Simulation summary

Crystal & Space group & Case & Functional & Remark & Result \\
\hline
Ga$_{4}$Co$_{3}$Mn & P4/mmm, No. 123 & (110) face, 3.9 Å thick film & PBEsol & - & density of states within about 0.2 eV of the Fermi level 1.381 states/eV per atom; spin polarisation near the Fermi level -63.24 %; largest spin moment on one atom 3.504 μB \\
AgNbTaS$_{4}$ & P3m1, No. 156 & 2D form, 1L & LDA & - & density of states within about 0.2 eV of the Fermi level 0.387 states/eV per atom \\
CoZrGe & P4/nmm, No. 129 & - & TM & - & density of states within about 0.2 eV of the Fermi level 0.799 states/eV per atom \\
CeN & Fm$\bar{3}$m, No. 225 & (110) face, 3.5 Å thick film & PBEsol & doubtful: two programs disagree under PBEsol & density of states within about 0.2 eV of the Fermi level 5.087 states/eV per atom \\
SrCd2 & Imma & (110) surface, 6.4 Å film & r2SCAN+D3(BJ)-ATM & - & density of states within about 0.2 eV of the Fermi level 0.640 states/eV per atom \\
LaO & I-43m & (001) surface, 11.1 Å film & HSE06 & - & density of states within about 0.2 eV of the Fermi level 0.387 states/eV per atom \\
MoV & Fd$\bar{3}$m, No. 227 & (110) face, 17.2 Å thick film & LDA & - & density of states within about 0.2 eV of the Fermi level 0.946 states/eV per atom \\
Ti3SiC & Pnma & (001) surface, 11.8 Å film & r2SCAN+D3(BJ)-ATM & - & density of states within about 0.2 eV of the Fermi level 0.775 states/eV per atom \\